First-principles data

We ran PBEsol on CuPt-type In0.5Ga0.5P and found that its cell parameter a is 3.999 angstrom, its lattice parameter c is 19.68 angstrom, its ρ is 4.506 g/cc and its ⟨d_NN⟩ is 2.402 angstrom.